DFT results

With r2SCANh, we obtain for Si2SeS3 (space group P21) a magnetization M of 0.00 μ_B/atom.

With HSE06 hybrid DFT, we obtain for TlBaI3 (space group Pnma) a theoretical direct gap Eg^dir of 3.60 eV.

Calculations on K2Fe6O11 (space group P1) with r2SCAN meta-GGA yield a formation energy of -1.55 eV/atom.

Calculations on NaBaFe2O6 (space group P4/mmm) with r2SCAN meta-GGA yield a formation energy of -1.75 eV/atom.

Calculations on Na6Mn5Te8 (space group Cm) with r2SCAN meta-GGA yield a volume per atom of 30.0 Å³/atom.

Calculations on YbP2O4Cl (space group Pmmm) with the free ion's multiplets yield a free-ion μ_eff of the f ion at 300 K of 4.5 μB.

With r2SCAN meta-GGA, we obtain for KMgCl3 (space group Pnma) a formation energy of -2.21 eV/atom.

Calculations on NiMn6Cl14 (space group P-3) with r2SCAN+U+rVV10 yield a magnetization M of 1.33 μ_B/atom.